Calculations on ScZr2Zn3 [P4/mmm, No. 123] with hybrid DFT (HSE06) (remark: doubtful: it includes the strain energy of another functional's geometry) yield a formation energy per atom of -0.3 eV atom⁻¹.

With SCAN+rVV10, we obtain for Ta2CrSe4Te2 [P3m1, No. 156] (remark: not the ground state; doubtful: it includes the strain energy of another functional's geometry) a formation energy per atom of -0.5 eV atom⁻¹.